Compound & System & Method & Shortest O–Ru bond length between adsorbate and surface [angstrom] & Shortest C–Ru bond length between adsorbate and surface [angstrom] & r_max(Ru–C), adsorbate-internal bonds [angstrom] & r_max(C–O), adsorbate-internal bonds [angstrom] & r_max(Ru–O), adsorbate-internal bonds [angstrom] & Length of the longest C-C bond within the adsorbed species [angstrom] \\
\hline
Ru(hfac)2(CO)2 adsorbed on Ru(0001) & hfac: hexafluoroacetylacetonate & rev-vdW-DF2 & 2.04 & 2.17 & 1.87 & 1.42 & 2.19 & 1.55 \\